First-principles data

a bilayer of MoSSe (Se-Mo-S from the bottom) on MoSSe (S-Mo-Se from the bottom) in AbA BcB stacking, at +2% biaxial strain, sites lettered from the bottom, anions in capitals
functional: rev-vdW-DF2 with spin-orbit coupling
remark: not checked against measurements
splitting of the top two valence bands at K: 57 meV
mean electrostatic potential at the upper layer's atoms minus the lower's: -45.6 mV